Simulation summary

compound	space group	system	theory	remark	result
SnGeO4	P21/c	-	MACE-MPA-0 (machine-learned potential)	-	V/N 11 Å³/atom
indium gallium aluminum nitride In4GaAlN6	P3m1	V_In⁰ (site 3 of 4), 36-atom supercell, elemental reference states	PBE+D3(BJ)	doubtful: it includes the strain energy of another functional's geometry	ΔEf 6.3 eV
hexagonal antiperovskite NaBa3N(11-20) surface	-	d_slab = 12.5 Å	DFT-PBEsol	-	WF 2.6 eV
Ca4OF6	P42/nmc	-	SevenNet-0 (machine-learned potential)	-	elastic tensor component C44 34.61 GPa; max. Γ phonon freq. (computed cell) 433.7 cm-1; Poisson's ratio (Hill) 0.293; aggregate compressional wave velocity VP 6.451 km/s; transverse wave speed cT in a polycrystalline solid 3.490 km/s; Debye temperature from elastic constants 470.9 K